According to r²SCAN on HSE06 geometries, Y-site Zr adjacent to Y-site Zr in cubic Y2O3 (charge -1, spin 1/2, on the Y site with 6 O at a mean 2.28 Å and the Y site with 6 O at a mean 2.28 Å, about C1 symmetry, nucleus: O with 4 Y at 2.24 to 2.34 Å, 4.05 Å from the atom with the most spin) has a nuclear quadrupole coupling constant of ¹⁷O of -0.84 MHz and a net spin within the atom's Voronoi cell of 0.042 electrons.
At the r²SCAN on HSE06 geometries level, O-site Cl adjacent to Al-site Hf in sapphire (Al2O3) (charge +1, spin 1/2, about C1 symmetry, nucleus: O with 3 Al at 1.81 to 1.96 Å and 1 Hf at 2.01 Å, 2.01 Å from the atom with the most spin) shows a nuclear quadrupole coupling constant of ¹⁷O of 2.10 MHz and a net spin within the atom's Voronoi cell of 0.066 electrons.
According to r²SCAN on HSE06 geometries, Ge-site Os in rutile GeO2 (charge +1, spin 3/2, about D2h symmetry, nucleus: O with 2 Ge at 1.90 to 1.95 Å and 1 Os at 1.93 Å, 1.93 Å from the atom with the most spin, mean of 4 alike) (remark: the ground state is unsure) has a nuclear quadrupole coupling constant of ¹⁷O of 6.41 MHz and a net spin within the atom's Voronoi cell of 0.153 electrons.
According to r²SCAN on HSE06 geometries, Hf-site Rh in monoclinic HfO2 (space group P21/c) (charge -2, spin 1/2, about C1 symmetry, nucleus: O with 3 Hf at 2.07 to 2.12 Å, 2.81 Å from the atom with the most spin) has a nuclear quadrupole coupling constant of ¹⁷O of 2.19 MHz and a net spin within the atom's Voronoi cell of 0.006 electrons.
At the r²SCAN on HSE06 geometries level, Sb on Hf's site in HfSiO4 (space group I41/amd) (charge 0, spin 1/2, about D2d symmetry, nucleus: O with 1 Si at 1.62 Å, 1 Hf at 2.11 Å and 1 Sb at 2.31 Å, 2.31 Å from the atom with the most spin, mean of 4 alike) (remark: this charge is never the stable one) shows a nuclear quadrupole coupling constant of ¹⁷O of 3.05 MHz and a net spin within the atom's Voronoi cell of 0.054 electrons.
According to r²SCAN on HSE06 geometries, O-site F adjacent to Zr-site Si in monoclinic ZrO2 (charge 0, spin 1/2, on the O site with 4 Zr at a mean 2.21 Å, about C1 symmetry, nucleus: O with 1 Si at 1.67 Å and 2 Zr at 2.13 to 2.20 Å, 1.67 Å from the atom with the most spin) (remark: this charge is never the stable one) has a nuclear quadrupole coupling constant of ¹⁷O of -2.72 MHz and a net spin within the atom's Voronoi cell of 0.059 electrons.
According to r²SCAN on HSE06 geometries, O-site F adjacent to Mg-site Sc in B1 MgO (charge 0, spin 1, about Cs symmetry, nucleus: O with 6 Mg at 2.06 to 2.14 Å, 3.62 Å from the atom with the most spin) (remark: the ground state is unsure) has a nuclear quadrupole coupling constant of ¹⁷O of 0.23 MHz and a net spin within the atom's Voronoi cell of 0.052 electrons.
According to r²SCAN on HSE06 geometries, W on Hf's site next to a vacancy of Zr in HfZrO4 (space group Pc) (polar orthorhombic phase, Hf and Zr in alternate (001) planes, charge -3, spin 1/2, about C1 symmetry, nucleus: O with 1 W at 2.09 Å, 2 Zr at 2.14 to 2.38 Å and 1 Hf at 2.23 Å, 2.09 Å from the atom with the most spin) has a nuclear quadrupole coupling constant of ¹⁷O of -1.58 MHz and a net spin within the atom's Voronoi cell of 0.044 electrons.